First-principles data

Task: estimate the HSE06 ΔSCF on r2SCAN geometries result for an In atom (with a share of the trapped electrons; neighbours O at 2.11, 2.13 and 2.21 Å; nearest metal In at 2.93 Å; 2.74 Å from the defect) at interstitial H (charge -1; as a hydroxyl; nearest metals Ga at 2.5 Å, Ga at 2.6 Å, In at 2.7 Å, In at 2.7 Å and In at 2.8 Å) in amorphous In-Ga-Zn oxide (In:Ga:Zn = 2:1:1) (remark: not checked against measurements; a learned potential made the glass; metals trap two of the electrons, and in HSE06 such forms are almost never as stable as charge +1; includes a lasting rearrangement of the glass; without the cell's charged background, about 0.2 eV higher per unit of positive charge).
Answer: E_B(In 3d) − ⟨E_B(In 3d, defect-free film)⟩ -0.16 eV

Task: estimate the r2SCAN ΔSCF result for an In atom (with a share of the trapped electrons; neighbours O at 2.17, 2.21, 2.23 and 2.29 Å; nearest metal In at 2.87 Å; 1.83 Å from the defect) at an O vacancy (charge 0; the missing O was bonded to 2 In and 1 Ga; nearest metals In at 1.6 Å, In at 1.8 Å, Ga at 2.2 Å, Ga at 3.6 Å and Ga at 3.7 Å) in amorphous ternary oxide containing indium and gallium in a mole ratio of 1 to 1 (remark: not checked against measurements; a learned potential made the glass).
Answer: E_B(In 3d) − ⟨E_B(In 3d, defect-free film)⟩ -0.38 eV

Q: What does HSE06 ΔSCF on r2SCAN geometries give for an In atom (neighbours O at 2.08, 2.14, 2.20, 2.30 and 2.57 Å; H at 1.77 Å; nearest metal Ga at 3.05 Å; 1.77 Å from the defect) at an O vacancy holding one H (charge -1; as H on metal; the missing O was bonded to 4 In; nearest metals In at 2.0 Å, In at 2.1 Å, In at 2.2 Å, In at 2.8 Å and Ga at 3.3 Å) in amorphous In-Ga oxide (In:Ga = 1:2) (remark: not checked against measurements; a learned potential made the glass; metals trap two of the electrons, and in HSE06 such forms are almost never as stable as charge +1; without the cell's charged background, about 0.2 eV higher per unit of positive charge)?
A: The E_B(In 3d) − ⟨E_B(In 3d, defect-free film)⟩ is -0.38 eV.

Task: estimate the r2SCAN ΔSCF result for an In atom (with a share of the trapped electrons; neighbours O at 2.05, 2.10 and 2.15 Å; nearest metal In at 2.81 Å; 3.07 Å from the defect) at interstitial H (charge -1; as a hydroxyl; nearest metals In at 2.6 Å, In at 2.6 Å, Ga at 2.7 Å, Zn at 2.8 Å and In at 3.1 Å) in non-crystalline In–Ga–Zn oxide with [In]:[Ga]:[Zn] = 3:1:2 (remark: not checked against measurements; a learned potential made the glass; it may ionize in a larger cell; metals trap two of the electrons, and in HSE06 such forms are almost never as stable as charge +1; without the cell's charged background, about 0.2 eV higher per unit of positive charge).
Answer: E_B(In 3d) − ⟨E_B(In 3d, defect-free film)⟩ -0.55 eV

Q: What does HSE06 ΔSCF on r2SCAN geometries give for a metal with a share of the trapped electrons at an O vacancy (charge 0) in non-crystalline In–Ga–Zn oxide with [In]:[Ga]:[Zn] = 2:1:3 (remark: not checked against measurements; a learned potential made the glass; some sites may ionize in a larger cell; some sites include a lasting rearrangement of the glass)?
A: The average In 3d binding energy shift for 8 sites occupied by In, with respect to the In average in the defect-free film is -0.55 eV, the lowest In 3d chemical shift from the mean indium binding energy in the defect-free film (8 sites where the atom is indium) is -0.85 eV, the In 3d core-level shift (CLS) from the mean In 3d BE of the defect-free film, maximum across the 8 sites that are In is 0.01 eV, the 1σ spread of the In 3d core-level binding-energy shift over 8 sites where that atom is In is 0.28 eV, the In 3d ⟨ΔE_b⟩ over the 3 sites with bonds to 3 O (zero at the mean In binding energy of the film without defects) is -0.44 eV and the In 3d ⟨ΔE_b⟩ over the 3 sites with bonds to 5 O (zero at the mean In binding energy of the film without defects) is -0.68 eV.

Q: What does PBEsol ΔSCF on HSE06 geometries give for an In atom (bonded to 5 O at 2.09 to 2.19 Å; 2.6 Å from the defect's centre; 2.4 Å into the amorphous In2O3 from the interface) at an O vacancy with added 2 H (charge +4; 2.1 Å into the amorphous In2O3 from the interface) in a stack of amorphous HfO2 on amorphous In2O3 (remark: atoms' shifts narrowly missed their lab check; one small model of the interface; the passivant doesn't stay bonded at the defect)?
A: The In 3d core-level shift (CLS) referenced to the same atom in the defect-free cell is 0.71 eV, the contribution of initial-state effects to the indium 3d XPS shift compared with the same atom without the defect is 0.74 eV and the core-hole screening contribution to the In 3d shift with respect to the same atom in the absence of the defect is -0.03 eV.

Q: What does HSE06 ΔSCF on r2SCAN geometries give for an In atom (with a share of the trapped electrons; neighbours O at 2.09, 2.12, 2.14 and 2.23 Å; nearest metal In at 2.77 Å; 5.63 Å from the defect) at interstitial H (charge -1; as a hydroxyl; nearest metals Zn at 2.4 Å, Zn at 2.4 Å, Ga at 2.5 Å, In at 2.9 Å and Ga at 2.9 Å) in reduced-density amorphous InGaZnO4 (ρ = 5.53 g cm⁻³) (remark: not checked against measurements; a learned potential made the glass; metals trap two of the electrons, and in HSE06 such forms are almost never as stable as charge +1; includes a lasting rearrangement of the glass; without the cell's charged background, about 0.2 eV higher per unit of positive charge)?
A: The E_B(In 3d) − ⟨E_B(In 3d, defect-free film)⟩ is -0.26 eV.

Q: What does LAK ΔSCF on r2SCAN geometries give for an In atom (neighbours O at 2.08, 2.16, 2.21, 2.21, 2.22 and 2.22 Å; nearest metal In at 3.28 Å; 2.65 Å from the defect) at interstitial H (charge +1; as a hydroxyl; nearest metals Ga at 2.4 Å, In at 2.6 Å, In at 2.9 Å, Zn at 3.0 Å and Ga at 3.1 Å) in non-crystalline In–Ga–Zn oxide with [In]:[Ga]:[Zn] = 2:3:1 (remark: not checked against measurements; a learned potential made the glass; includes a lasting rearrangement of the glass; without the cell's charged background, about 0.2 eV higher per unit of positive charge)?
A: The E_B(In 3d) − ⟨E_B(In 3d, defect-free film)⟩ is -0.21 eV.

Q: What does LAK ΔSCF on r2SCAN geometries give for an In atom (with a share of the trapped electrons; neighbours O at 2.17, 2.21 and 2.30 Å; nearest metal In at 2.94 Å; 1.35 Å from the defect) at an O vacancy (charge 0; the missing O was bonded to 2 In and 1 Zn; nearest metals In at 1.4 Å, In at 2.1 Å, Zn at 2.2 Å, In at 3.2 Å and Zn at 3.3 Å) in non-crystalline In–Ga–Zn oxide with [In]:[Ga]:[Zn] = 5:1:3 (remark: not checked against measurements; a learned potential made the glass)?
A: The E_B(In 3d) − ⟨E_B(In 3d, defect-free film)⟩ is 0.16 eV.

Task: estimate the r2SCAN ΔSCF result for an In atom (with a share of the trapped electrons; neighbours O at 2.08, 2.16, 2.27 and 2.30 Å; nearest metal Ga at 2.85 Å; 1.77 Å from the defect) at an O vacancy (charge 0; the missing O was bonded to 1 In, 1 Ga and 2 Zn; nearest metals Ga at 1.7 Å, In at 1.8 Å, Zn at 1.9 Å, Zn at 2.8 Å and Zn at 2.9 Å) in non-crystalline In–Ga–Zn oxide with [In]:[Ga]:[Zn] = 5:1:6 (remark: not checked against measurements; a learned potential made the glass).
Answer: E_B(In 3d) − ⟨E_B(In 3d, defect-free film)⟩ -0.73 eV

Q: What does LAK ΔSCF on r2SCAN geometries give for an In atom (with a share of the trapped electrons; neighbours O at 2.18, 2.26, 2.26, 2.34 and 2.43 Å; nearest metal In at 2.80 Å; 2.59 Å from the defect) at interstitial H (charge -1; as a hydroxyl; nearest metals In at 2.6 Å, In at 2.6 Å, Zn at 2.7 Å, In at 2.7 Å and Zn at 2.7 Å) in amorphous ternary oxide containing indium and zinc in a mole ratio of 1 to 1 (remark: not checked against measurements; a learned potential made the glass; the structure isn't a minimum in HSE06; it may ionize in a larger cell; metals trap two of the electrons, and in HSE06 such forms are almost never as stable as charge +1; includes a lasting rearrangement of the glass; without the cell's charged background, about 0.2 eV higher per unit of positive charge)?
A: The E_B(In 3d) − ⟨E_B(In 3d, defect-free film)⟩ is -0.04 eV.

Q: What does LAK ΔSCF on r2SCAN geometries give for an In atom (neighbours O at 2.21, 2.23, 2.26, 2.27 and 2.32 Å; H at 1.86 Å; nearest metal In at 3.32 Å; 1.86 Å from the defect) at an O vacancy holding one H (charge +1; as H on metal; the missing O was bonded to 3 In; nearest metals In at 2.3 Å, In at 2.7 Å, In at 2.8 Å, In at 2.8 Å and In at 3.6 Å) in In2O3 (amorphous) (remark: not checked against measurements; a learned potential made the glass; without the cell's charged background, about 0.2 eV higher per unit of positive charge)?
A: The E_B(In 3d) − ⟨E_B(In 3d, defect-free film)⟩ is 0.12 eV.

Q: What does LAK ΔSCF on r2SCAN geometries give for an In atom (neighbours O at 2.02, 2.06, 2.08 and 2.09 Å; nearest metal Ga at 3.24 Å) in non-crystalline In–Ga–Zn oxide with [In]:[Ga]:[Zn] = 4:1:1 (pristine, quenched model 4) (remark: not checked against measurements; a learned potential made the glass)?
A: The E_B(In 3d) − ⟨E_B(In 3d, defect-free film)⟩ is 0.39 eV.

Task: estimate the r2SCAN ΔSCF result for an In atom (neighbours O at 2.01, 2.06, 2.11 and 2.15 Å; nearest metal Ga at 3.27 Å; 3.5 Å from the defect) at interstitial H (charge +1; as a hydroxyl; nearest metals Ga at 2.4 Å, Ga at 2.7 Å, In at 2.8 Å, Ga at 3.1 Å and Ga at 3.4 Å) in non-crystalline In–Ga–Zn oxide with [In]:[Ga]:[Zn] = 3:2:1 (remark: not checked against measurements; a learned potential made the glass; without the cell's charged background, about 0.2 eV higher per unit of positive charge).
Answer: E_B(In 3d) − ⟨E_B(In 3d, defect-free film)⟩ 0.67 eV

Task: estimate the HSE06 ΔSCF on r2SCAN geometries result for an In atom (neighbours O at 2.06, 2.11, 2.12, 2.16 and 2.28 Å; nearest metal In at 3.09 Å) in non-crystalline In–Ga–Zn oxide with [In]:[Ga]:[Zn] = 10:1:1 (pristine, quenched model 1) (remark: not checked against measurements; a learned potential made the glass).
Answer: E_B(In 3d) − ⟨E_B(In 3d, defect-free film)⟩ 0.06 eV

Task: estimate the LAK ΔSCF on r2SCAN geometries result for an In atom (with a share of the trapped electrons; neighbours O at 2.11, 2.19, 2.34 and 2.43 Å; H at 2.22 Å; nearest metal Ga at 2.60 Å; 2.13 Å from the defect) at an O vacancy holding one H (charge -1; as H on metal; the missing O was bonded to 1 In, 1 Ga and 1 Zn; nearest metals Ga at 1.7 Å, In at 2.1 Å, Zn at 2.5 Å, Ga at 2.9 Å and Ga at 3.1 Å) in amorphous In-Ga-Zn oxide (In:Ga:Zn = 1:2:1) (remark: not checked against measurements; a learned potential made the glass; it may ionize in a larger cell; metals trap two of the electrons, and in HSE06 such forms are almost never as stable as charge +1; without the cell's charged background, about 0.2 eV higher per unit of positive charge).
Answer: E_B(In 3d) − ⟨E_B(In 3d, defect-free film)⟩ -0.62 eV

Task: estimate the LAK ΔSCF on r2SCAN geometries result for an In atom (with a share of the trapped electrons; neighbours O at 2.11, 2.17 and 2.19 Å; nearest metal In at 2.91 Å; 3.69 Å from the defect) at interstitial H (charge -1; as a hydroxyl; nearest metals Zn at 2.5 Å, Ga at 2.5 Å, In at 2.8 Å, Zn at 2.8 Å and In at 3.0 Å) in amorphous In-Ga-Zn oxide (In:Ga:Zn = 2:2:1) (remark: not checked against measurements; a learned potential made the glass; metals trap two of the electrons, and in HSE06 such forms are almost never as stable as charge +1; without the cell's charged background, about 0.2 eV higher per unit of positive charge).
Answer: E_B(In 3d) − ⟨E_B(In 3d, defect-free film)⟩ -0.18 eV

Task: estimate the LAK ΔSCF on r2SCAN geometries result for an In atom (neighbours O at 2.13, 2.19, 2.21 and 2.33 Å; H at 1.80 Å; nearest metal Zn at 3.07 Å; 1.8 Å from the defect) at interstitial H (charge -1; as H on metal; nearest metals In at 1.8 Å, In at 2.0 Å, Zn at 3.0 Å, Zn at 3.0 Å and Zn at 3.2 Å) in amorphous In-Ga-Zn oxide (In:Ga:Zn = 1:1:4) (remark: not checked against measurements; a learned potential made the glass; usually not the lowest form at this charge; includes a lasting rearrangement of the glass; without the cell's charged background, about 0.2 eV higher per unit of positive charge).
Answer: E_B(In 3d) − ⟨E_B(In 3d, defect-free film)⟩ 0.26 eV

Q: What does LAK ΔSCF on r2SCAN geometries give for an In atom (with a share of the trapped electrons; neighbours O at 2.19, 2.22, 2.23 and 2.42 Å; nearest metal Zn at 2.85 Å; 3.47 Å from the defect) at an O vacancy holding one H (charge -1; as H on metal; the missing O was bonded to 1 In, 1 Ga and 2 Zn; nearest metals Zn at 2.0 Å, Ga at 2.0 Å, In at 2.1 Å, Zn at 2.3 Å and Zn at 3.4 Å) in amorphous In-Ga-Zn oxide (In:Ga:Zn = 1:1:2) (remark: not checked against measurements; a learned potential made the glass; it may ionize in a larger cell; metals trap two of the electrons, and in HSE06 such forms are almost never as stable as charge +1; without the cell's charged background, about 0.2 eV higher per unit of positive charge)?
A: The E_B(In 3d) − ⟨E_B(In 3d, defect-free film)⟩ is -0.54 eV.

Task: estimate the LAK ΔSCF on r2SCAN geometries result for an In atom (neighbours O at 2.07, 2.07, 2.13, 2.18 and 2.20 Å; nearest metal Zn at 3.08 Å) in non-crystalline In–Ga–Zn oxide with [In]:[Ga]:[Zn] = 2:1:2 (pristine, quenched model 4) (remark: not checked against measurements; a learned potential made the glass).
Answer: E_B(In 3d) − ⟨E_B(In 3d, defect-free film)⟩ 0.22 eV

Task: estimate the r2SCAN ΔSCF result for an In atom (with a share of the trapped electrons; neighbours O at 2.13, 2.18, 2.19 and 2.32 Å; nearest metal In at 2.72 Å; 3.2 Å from the defect) at interstitial H (charge -1; as a hydroxyl; nearest metals Zn at 2.4 Å, Ga at 2.5 Å, Zn at 3.0 Å, In at 3.2 Å and Ga at 3.3 Å) in non-crystalline In–Ga–Zn oxide with [In]:[Ga]:[Zn] = 4:2:3 (remark: not checked against measurements; a learned potential made the glass; it may ionize in a larger cell; metals trap two of the electrons, and in HSE06 such forms are almost never as stable as charge +1; includes a lasting rearrangement of the glass; without the cell's charged background, about 0.2 eV higher per unit of positive charge).
Answer: E_B(In 3d) − ⟨E_B(In 3d, defect-free film)⟩ -0.46 eV

Q: What does HSE06 ΔSCF on r2SCAN geometries give for an In atom (with a share of the trapped electrons; neighbours O at 2.11, 2.14 and 2.15 Å; nearest metal Zn at 2.59 Å; 2.41 Å from the defect) at interstitial H (charge -1; as a hydroxyl; nearest metals In at 2.4 Å, Zn at 2.5 Å, Zn at 2.6 Å, Zn at 2.8 Å and Zn at 2.9 Å) in amorphous ternary oxide containing indium and zinc in a mole ratio of 1 to 3 (remark: not checked against measurements; a learned potential made the glass; it may ionize in a larger cell; metals trap two of the electrons, and in HSE06 such forms are almost never as stable as charge +1; includes a lasting rearrangement of the glass; without the cell's charged background, about 0.2 eV higher per unit of positive charge)?
A: The E_B(In 3d) − ⟨E_B(In 3d, defect-free film)⟩ is -0.61 eV.

Q: What does HSE06 ΔSCF give for an In atom (bonded to 5 O at 2.01 to 2.15 Å; 4.8 Å into the amorphous InGaZnO4 from the interface) in a stack of a-SiO2/a-InGaZnO4 stack (remark: atoms' shifts narrowly missed their lab check; one small model of the interface)?
A: The In 3d CLS vs. mean BE inside a-InGaZnO4 is -0.11 eV.

Task: estimate the HSE06 ΔSCF result for an In atom (bonded to 4 P at 2.53 Å; 2.1 Å into the In0.5Ga0.5P from the interface) in a stack of In0.5Ga0.5P grown pseudomorphically on GaAs(001) (remark: atoms' shifts narrowly missed their lab check; one small model of the interface; the alloy is an ordered stand-in).
Answer: In 3d core-electron binding energy shift (ΔCEBE), with the In0.5Ga0.5P interior average set to zero -0.01 eV